Simulation summary

Fe7GaAl4 (P-3m1) | phonons alone in PBEsol, with the spins held in order, at 300 K | electron MFP for e-ph scattering ℓe-ph(300 K): 7.8 nm | phonon contribution to the electrical resistivity at room temperature: 24.69 μΩ cm